DFT results

With optB88-vdW, we obtain for CoAg4 (space group Ibam, #72) an electronic DOS in a window of about ±0.2 eV centered on the Fermi energy of 0.722 states/eV per atom, a spin polarization ratio near the Fermi energy of -60.10 % and a largest atomic spin magnetic moment of 1.548 μ_B. With DFT (PBEsol), we obtain for NaBrF2 (space group R-3m, #166) a formation energy from the elements of -1.75 eV atom⁻¹. With PET-MAD-S 1.6+D3(BJ) (machine-learned potential), we obtain for BeNaKGeF6 (space group R3, #146) a lowest zone-center optical phonon frequency (negative if imaginary) of 57.08 cm-1. Calculations on ScTi2InN (space group P4/mmm) with PET-OMat-S (machine-learned potential) yield a cell volume per atom of 15.8 Å³/atom. With HSE06+D3(BJ), we obtain for SnSeTe (space group P-3m1, #164) (remark: doubtful: it includes the strain energy of another functional's geometry) a formation energy from the elements of -0.08 eV atom⁻¹. With rev-vdW-DF2, we obtain for PtSnTiS6 (space group P3m1, #156) a formation energy from the elements of -0.80 eV atom⁻¹. Calculations on Al2CuAu6 (space group C2/m, #12) with MACE-MPA-0 (machine-learned potential) yield a formation energy from the elements of -0.20 eV atom⁻¹. With MACE-MPA-0 (machine-learned potential), we obtain for SrHfS3 (strontium hafnium sulfide) (space group Cmcm, #63) a lowest zone-center optical phonon frequency (negative if imaginary) of -87.06 cm-1. With PBEsol+DMFT, we obtain for Ni2OCl2 (space group Fddd) (on the lattice of Cu2OCl2) a theoretical bandgap energy of 3.83 eV. Calculations on CuSbSn (space group R-3m, #166) with MVS yield an optical reflectivity at a wavelength of 589 nm of 83.45 %, a 589 nm refractive index of 1.303, an extinction coefficient k at 589 nm of 5.118, a 193 nm refractive index of 0.702 and an extinction coefficient k at 193 nm of 2.238. With BLYP, we obtain for 1T-palladium diselenide an optical reflectivity at a wavelength of 589 nm of 75.14 %, a 589 nm refractive index of 2.223, an extinction coefficient k at 589 nm of 5.037, a 193 nm refractive index of 1.576 and an extinction coefficient k at 193 nm of 0.983. With DFT-LDA, we obtain for WV2C2 (space group Cmc2_1, #36) (remark: doubtful: it includes the strain energy of another functional's geometry) a formation energy from the elements of -0.39 eV atom⁻¹. With LAK, we obtain for ordered Mo1.5W1.5Si (space group R32, #155) (+2% (0001) biaxial strain) an electronic DOS in a window of about ±0.2 eV centered on the Fermi energy of 0.439 states/eV per atom. Calculations on rock salt zinc monoxide (space group Fm-3m, #225) (uniaxially strained by +1.5% along [001], zero transverse strain) with LDA+U yield a theoretical bandgap energy of 2.05 eV. When unstrained ZnO (hexagonal) is measured, the band gap is 3.3 eV (298 K, direct, approximate). Calculations on CTe2 (carbon ditelluride) (space group P4_12_12, #92) (2 GPa) with r²SCAN+rVV10 yield a crystal density of 6.441 g cm⁻³, an average distance from each atom to its closest neighbor of 2.186 Å and a minimum nearest-neighbour distance for Te of 2.186 Å. Calculations on VBr3 (vanadium tribromide) (space group C2/m, #12) ((100)-layered antiferromagnetic order) with rVV10 (remark: doubtful: the cells may differ in a second way, such as a distortion that only some of them made, so their differences needn't come from the stated change) yield an energy difference E − EFM (reference initialized as FM) of 20.42 meV per V atom.